Simulation summary

According to r2SCAN, a (110)-oriented film of dimagnesium plumbide (about 10 Å thick, with silicon in place of the outermost lead) has an ionization energy of 3.5 eV. At the PBE+D3 level, the (11-20) facet of Al2AsBi (P3m1, No. 156) (film 10.7 angstroms in thickness) (remark: doubtful: it includes the strain energy of another functional's geometry) shows a surface formation energy of 0.5 J/m^2. At the PBEsol level, hafnium zirconate (P2_1/m, No. 11) shows a lattice constant a of 5.153 angstrom, a unit-cell edge length b of 3.570 angstrom, a lattice parameter c of 7.137 angstrom, a D_calc of 8.439 g/cm^3, a mean nearest-neighbour distance of 2.064 angstrom and an angle β between the conventional lattice vectors a and c of 90.00 °. According to PBEsol, a neutral Ir vacancy (site 3 of 3) in IrPtSi2 (Cm) (32-atom cell, from the pure elements) has an E_form of 2.6 eV.